DFT results

Formula; Space group; Case; Method; Calculated energy band gap [eV]; expt.
triclinic AsNbO4; P-1; -; r2SCAN meta-GGA; 2.61; -
hexagonal Ca6MnN5; P63/mcm; ferromagnetic order; HSE06 hybrid DFT; 2.18; -
BaMg2P2; P-3m1; +0.75% biaxial strain in the (0001) plane; optB88-vdW; 1.22; -
TlI; Cmcm; -; HSE06@PBE; 2.52; band gap 2.8 eV